First-principles data

β-gallium(III) oxide, oxygen vacancy complexed with beryllium on the gallium site (V_O–Be_Ga), Ga site with 4 O neighbours at a mean 1.84 Å and O site with 3 Ga neighbours at a mean 1.91 Å, magnetic moment 1 μ_B at q = 0 and 0 μ_B at q = -1, metastable configuration at q = -1; DFT-r2SCAN (remark: one charge is never the lowest (negative U); the host also self-traps holes; such values missed their lab check); emission bandwidth at 0 K for hole capture by a center of charge -1: 0.53 eV
adsorbate-free m-HfO2(001), etch step *HfF2 + HF(g) → *HfF2-F + H (on 1 O), where F is shared with Hf (HF splitting its H-F bond; once the site has reacted with 2 HF), periodic surface cell, 1.06 nm² in area; r2SCAN+rVV10 (remark: the saddle covers only a later part of the step; the saddle may be that of another motion; the surface is metastable, as it has a lower form); Bader charge of the reacting O atom at the transition state: -1.35 e; Bader charge of the reacting Hf atom at the transition state: 2.75 e; Bader charge of the reacting F atom at the transition state: -0.81 e; Bader charge of the reacting H atom at the transition state: 0.63 e
TiSi2 (Strukturbericht C54), (131) twin boundary, Mg on Ti site, in place of one titanium atom 1.0 Å off the boundary plane, one impurity atom per 0.73 nm², indexed with a < b < c; DFT-r2SCAN (remark: not checked against measurements); segregation energy from substitutional solution in the TiSi2 bulk (negative when the solute is bound): -0.32 eV
alpha-Al2O3 in R-3c, Mg on Al's site next to N on O's site, charge -1, spin 1/2, about C1 symmetry, nucleus: O with 3 Al at 1.82 to 1.92 Å and 1 Mg at 1.97 Å, 2.88 Å from the atom with the most spin; DFT-HSE06; local p-channel spin population (PAW-sphere projection): 0.015 electrons